- HfW (No. 227): GGA-PBEsol lowest optical phonon at the zone centre (negative if imaginary) 118.0 cm⁻¹
- FeIr2Rh (No. 119), at 6 gigapascals: r²SCAN lowest optical phonon at the zone centre (negative if imaginary) 138.7 cm⁻¹